First-principles data

Compound, Space group, Functional, Remark, Result
Sn3Zr5, "P63/mcm, hexagonal", "r²SCAN+rVV10, for the best-conducting or the mean polarisation", above a zero of ε1 at 1.04 eV that is too damped to count, lowest plasmon energy ħω_p (highest-conductivity or averaged polarization) 16.23 eV
Zn3Al2Te6, C2, G0W0 from r²SCAN (with r²SCAN's spin-orbit coupling added), -, theoretical minimum direct band gap (G0W0+SOC) 2.51 eV; theoretical energy difference between the lowest direct and fundamental quasiparticle gaps (G₀W₀ including spin–orbit coupling) 0.03 eV
LiGdMo2O8, I-4, r²SCAN+U, -, ΔH_f -2.49 eV/atom
CuBa2Ge2O7, "P-421m, tetragonal", "r²SCAN+U, with HSE06's ε∞", -, maximum zone-center phonon frequency with LO-TO splitting 836 1/cm